SevenNet-0 (machine-learned potential) predicts that orthorhombic TaNbO$_5$ [Pmc2$_1$, orthorhombic] has an energy relative to the composition-weighted average of Ta$_2$O$_5$ and Nb$_2$O$_5$ in their Pbam forms of 2.396 meV/atom. LDA predicts that monoclinic TaNb$_3$O$_{10}$ [Pm, monoclinic] has an energy relative to the composition-weighted average of Ta$_2$O$_5$ and Nb$_2$O$_5$ in their Pbam forms of 0.516 meV/atom. PBE predicts that monoclinic Ta$_3$NbO$_{10}$ [Pm, monoclinic] has an energy relative to the composition-weighted average of Ta$_2$O$_5$ and Nb$_2$O$_5$ in their Pbam forms of 0.748 meV/atom.